First-principles data

At the DFT-r2SCAN level, Ba₂PI [R3̄m] shows a smallest direct gap of the r2SCAN band structure underlying the model of 1.56 eV.
According to DFT-r2SCAN, chalcopyrite MgSiAs₂ [I4̄2d] has an average volume per atom of 23 Å^3/atom.
In experiments on Ag2S (α), the formation enthalpy is -31.8 kJ/mol (298 K). According to DFT-r2SCAN, Ag₂S [Pca2₁] has a formation energy of -0.1 eV atom⁻¹.
At the r2SCAN+rVV10 level, CaTaVO₆ [Cm] shows a net magnetic moment μ of 0.0 μB/atom.